Calculated properties

[MACE-MPA-0 (machine-learned potential)] tetragonal BaO6SrTa2 (P4/mmm, no. 123): lowest zone-centre optic mode frequency (negative when imaginary) = 60.59 1/cm
[PET-OMat-S (machine-learned potential)] Mo2OsTe4 (P-1): lowest zone-centre optic mode frequency (negative when imaginary) = 63.73 1/cm
[EAM (force field)] Ti3Cu5 (P4/mmm) (remark: doubtful: it relaxed to a cell whose proportions differ from the given one's by over 8%): lowest zone-centre optic mode frequency (negative when imaginary) = 91.81 1/cm
[EAM (force field)] monoclinic Co2Ni2Pt3 (Cm, no. 8): lowest zone-centre optic mode frequency (negative when imaginary) = 70.88 1/cm